First-principles data

crystal  system  method  remark  result
cyclo[CCCH2CH2CCH(O)CH2CH2]_ads → cyclo[CCCH2CH2CH(O)CCHCH2]_ads + H_ads at the iridium (211) surface  -  RPBE//rev-vdW-DF2  not checked against measurements  energy of reaction with all species adsorbed separately -0.56 eV
the reaction CH2C(CH)C(CH2)CH2* → CH2C(CH2)C(CH)CH* + H* on Ru/Si-terminated CsCl-type RuSi(110)  -  rev-vdW-DF2  not checked against measurements; the surface itself rearranges  energy of reaction with all species adsorbed separately 0.21 eV
hydroxylated α-Al2O3(0001), with 15.3 bridging OH per nm²  reaction O-H* + SiMe3(NMe2) → O-SiMe3* + HNMe2 (first ligand exchange), 1.37 nm² cell  rev-vdW-DF2//r2SCAN+rVV10  not checked against measurements; the by-product is still bonded  reaction energy excluding product desorption (separated reactants to adsorbed products) 1.28 eV
hydrogenated amorphous silicon carbonitride (SiCN:H) with 39% H (modelled as Si36N22C28H54)  reaction Si-N + HCl → Si-Cl + H-N of one molecule with one Si-N bond, at one 1.77 Å bond picked as typical, with the attacked Si bonded to 1 N and 3 C, and the leaving N to 3 Si at angles of 113° and 119° to the bond  PBE0-D3(BJ) on r2SCAN+rVV10 geometries  the same calculation in r2SCAN+rVV10 missed its lab check on reaction energies; the glass is a bond-switching model  energy of reaction from the separated gas molecule and glass, negative when energetically favored 0.70 eV
clean (0001) facet of Ru  reaction HfCp(OMe)3 → C8H13HfO3* + H* (by C-H scission; HfCp(OMe)3 = (cyclopentadienyl)trimethoxohafnium) at a full inhibitor layer of (dimethylamino)trimethylsilane (bound by SiMe3(NMe2) → SiC5H14N* + ½ H2; 1.9 per nm²), less one molecule per cell,, simulation cell cross-section 1.57 nm²  rev-vdW-DF2//r2SCAN+rVV10  not checked against measurements  reaction energy from the separated reactants to the adsorbed products -2.14 eV
cleavage of NH* to H* + N* on Mo(110) predosed to a coverage of 12.5 NH/nm²  cell cross-section 1.12 nm^2  rev-vdW-DF2  not checked against measurements; the layer rearranges into a higher form than its reference, and a lower one may exist  energy of reaction with all species adsorbed separately -0.20 eV
cleavage of AlH(CH3)Br* into AlHBr* and CH3* on γ-TiAl(110) terminated by Al  -  RPBE//rev-vdW-DF2  this method puts whole depositions too far uphill  energy of reaction with all species adsorbed separately 0.29 eV
dimerized Si0.5Ge0.5(100)-(2×1) with all dimer atoms singly capped by hydrogen  etch step (*Ge)2SiH2 → the surface without it + SiH2(g) (SiH2 leaving; once the site has reacted with 1 H2), Si site with initial bond lengths Si-H 1.49, 1.49 Å and Si-Ge 2.38, 2.38 Å, breaking the 2.38 Å bond, 1.22 nm² cell  HSE06-D3(BJ)//r2SCAN+rVV10 with a ωB97M-V cluster correction  r2SCAN+rVV10 missed its lab check on desorption; one random arrangement of the alloy  reaction energy ΔE with the products at infinite separation 4.44 eV
amorphous SiO2 with 4.1 Si-CH3 per nm²  etch step (*O)3Si(CH3) + HF(g) + H2O(g) → (*O)3SiF + CH4(g) + H2O(g) (HF replacing CH3, with H2O as the proton's relay), initial bond lengths at one Si site: Si–O 1.62, 1.64, 1.67 Å, Si–C 1.85 Å, cell area 1.45 nm²  RPBE//r2SCAN+rVV10  not checked against measurements; may include the release of crowding strain; one patch of a glass that a learned potential made; one site of one small amorphous model  ΔE_rxn (separated reactants → separated products) -1.66 eV; E(adsorbed products) − E(separated reactants) -1.60 eV; desorption energy (E_des) of both product molecules -0.06 eV
splitting of surface-bound Ta(NH2)(HI)I into surface-bound Ta(NH2)I and HI on the nitrogen-terminated (10-11) face of the epsilon phase of TaN  -  optB88-vdW//rev-vdW-DF2  this method puts whole depositions too far uphill  energy of reaction with all species adsorbed separately -0.41 eV
amorphous TiO2 with 4.1 OH per nm²  reaction HfCl4 → HfCl4* (between the inhibitors) at a full inhibitor layer of 3-hexyne (bound by hexyne + H* → C6H11*; 2.7 per nm²), 1.46 nm² cell  optB88-vdW//r2SCAN+rVV10  not checked against measurements; one patch of a glass that a learned potential made  reaction energy from the separated reactants to the adsorbed products -1.91 eV
clean MgO(100)  etch step *OH + *OH → *O + H2O(g) (H2O forming from OH and a neighbouring OH; once the site has reacted with 2 HCl), supercell cross-section 1.41 nm²  RPBE//r2SCAN+rVV10  not checked against measurements; the initial surface may have a lower form  reaction energy ΔE with the products at infinite separation 1.00 eV; reaction energy (to the adsorbed products, before desorption) 1.40 eV
reaction CoCp(CO)2* → CoCp(CO)* + CO* on Co(0001)  -  rev-vdW-DF2  this method puts whole depositions too far uphill  energy of reaction with all species adsorbed separately -0.28 eV
amorphous HfO2 with 6.7 OH per 100 Å² of surface  reaction O-H* + Hf(OtBu)4 → O-Hf(OtBu)3* + tBuOH (Hf(OtBu)4 = tetrakis(tert-butoxo)hafnium) at a full inhibitor layer of butylphosphonic acid (bound by BuPO3H2 + OH* → PC4H10O3* + H2O; 3.3 per nm²), less one molecule per cell,, simulation cell cross-section 1.19 nm²  r2SCAN+rVV10  not checked against measurements; a surface atom is drawn up, over an unknown barrier; one patch of a glass that a learned potential made; the separated products may be too high  ΔE_rxn (separated reactants → separated products) 0.19 eV
elementary step CHCHC(CHC)CHCH* + * → CHCHC(CHC)CHC* + H* on Ni(111)  -  r2SCAN+rVV10//rev-vdW-DF2  not checked against measurements  energy of reaction with all species adsorbed separately 0.05 eV
elementary step AlH2(N(CH3)3)* → AlH2* + N(CH3)3* over the Al/Ni-terminated NiAl(110) slab  -  r2SCAN+rVV10//rev-vdW-DF2  this method puts whole depositions too far uphill  energy of reaction with all species adsorbed separately 0.17 eV